## C19H12CoN4O4 (Cc)
r2SCAN+rVV10 results
mean atomic volume: 9.9 Å³ per atom

## Hf3NiPt2Zn3 (P-62m)
r²SCAN results
average interband contribution to Im(ε) in the 800–2500 nm range: 37

## Co2RuSc3 (P4/mmm)
r²SCAN results
average Bader charge of Sc: 1.44 e
average Bader charge of Co: -1.34 e
average Bader charge of Ru: -1.63 e

## B2GeMo5 (I4/mcm)
r²SCAN results
calculated band gap E_g: 0.00 eV

## Cl6CuKSc (C2)
r2SCAN+rVV10 results
N_v at 300 K: 7.4e+20 cm⁻³
splitting between the top valence band and the next same-spin band: 0.26 eV
energy spacing ΔE between the α- and β-spin valence-band tops: 0.09 eV

## AgAl5Ga2 (I4/mmm)
r²SCAN results
electronic DOS at the Fermi energy: 0.30 per eV per atom

## C13H9BrN2 (P-1)
r2SCAN+rVV10 results
B/G: 2.15
speed of longitudinal sound waves: 3.54 km/s
shear wave velocity: 1.90 km/s
mean sound velocity v_m: 2.12 km/s
Θ_D: 285 K
lower limit of lattice thermal conductivity: 0.83 W/m·K

## CuMg2Sc (I4/mmm)
r²SCAN results
formation energy: -0.13 eV per atom

## AuCuIn2Te4 (I-42m)
r2SCAN+rVV10 results
B/G: 2.85
speed of longitudinal sound waves: 3.39 km/s
shear wave velocity: 1.66 km/s
mean sound velocity v_m: 1.86 km/s
Θ_D: 176 K
lower limit of lattice thermal conductivity: 0.38 W/m·K

## rhenium dioxytrifluoride (ReO2F3) (P2_1/c)
r2SCAN+rVV10 results
VB1–VB2 splitting: 0.00 eV

## MgNiO3 (R-3)
r2SCAN+U results
V_zz(Mg): 0.46 ×10²¹ V/m²
quadrupole asymmetry parameter for magnesium: 0.00
absolute value of the nuclear quadrupole coupling constant of magnesium: 2.21 MHz
highest NQR transition frequency for Mg: 0.664 MHz
V_zz(Ni): 0.37 ×10²¹ V/m²
quadrupole asymmetry parameter for nickel: 0.00

## C6H6CdN10O2S (P-1)
r2SCAN+rVV10 results
minimum carbon–hydrogen bond distance d_min: 1.08 angstrom
first-neighbor distance r(N–N): 1.15 angstrom
minimum carbon–nitrogen bond distance d_min: 1.31 angstrom
minimum oxygen–sulfur bond distance d_min: 1.42 angstrom
minimum cadmium–nitrogen bond distance d_min: 2.31 angstrom

## AgPd3Si4Y2 (P-4m2)
r²SCAN results
spectral width of the hyperbolic regime: 0.00 eV
average interband contribution to Im(ε) in the 800–2500 nm range: 25

## C13H10ClNO (P-1)
r2SCAN+rVV10 results
absolute value of the nuclear quadrupole coupling constant of nitrogen: 3.61 MHz
highest NQR transition frequency for N: 2.92 MHz
V_zz(Cl): 34.6 ×10²¹ V/m²
quadrupole asymmetry parameter for chlorine: 0.14
absolute value of the nuclear quadrupole coupling constant of chlorine: 68.3 MHz
highest NQR transition frequency for Cl: 34.3 MHz

## N2SnTi4Zn (P-6m2)
r²SCAN results
CIELAB lightness: 78
a* coordinate in CIELAB color space: 1
colour coordinate b*: 4
CIELAB chroma: 4

## InMg3Sc4 (I4/mmm)
r²SCAN results
free-carrier plasma frequency: 2.37 eV
root-mean-square Fermi velocity: 2.68 ×10⁵ m/s
ρλ: 26.2 ×10⁻¹⁶ Ω m²
minimum plasma energy ħω_p: 2.35 eV
maximum plasma frequency: 2.41 eV
product of bulk resistivity and mean free path (ρ_0λ) along the optimal axis: 25.1 ×10⁻¹⁶ Ω m²

## CuGaO8S2 (C2/m)
r²SCAN results
VB1–VB2 splitting: 0.26 eV

## C16H20N2O6 (P-1)
r2SCAN+rVV10 results
VB1–VB2 splitting: 0.07 eV

## NbVMn2 (Pmma)
r²SCAN results
ε_2^inter(3 eV): 23
ε_2^inter(5 eV): 11

## AgCu2F6 (P21/c)
r2SCAN+U results
V_zz(Ag): -16.8 ×10²¹ V/m²
quadrupole asymmetry parameter for silver: 0.11
V_zz(Cu): -21.7 ×10²¹ V/m²
quadrupole asymmetry parameter for copper: 0.06
absolute value of the nuclear quadrupole coupling constant of copper: 115 MHz
highest NQR transition frequency for Cu: 57.7 MHz

## CaCoP (C2/m)
r²SCAN results
formation energy: -0.77 eV per atom

## FePdSb4 (P2/m)
r²SCAN results
average QTAIM atomic volume of Fe: 13.3 Å^3
average QTAIM atomic volume of Pd: 19.3 Å^3
average QTAIM atomic volume of Sb: 24.9 Å^3

## AuSe2V (P6_3/mmc)
r2SCAN shifted to the HSE06 gap results
n_∞: 3.50
optical dielectric constant: 12.2
refractive index at 589 nm: 2.95
long-wavelength Δn: 0.229
double refraction for 589 nm light: 1.158
energy at which direct absorption first reaches 1 per micrometre: 1.55 eV

## NSeTa (R-3m)
HSE results
calculated lowest direct bandgap: 0.76 eV
calculated band gap in the presence of spin-orbit coupling: 0.38 eV
calculated direct band gap with SOC: 0.53 eV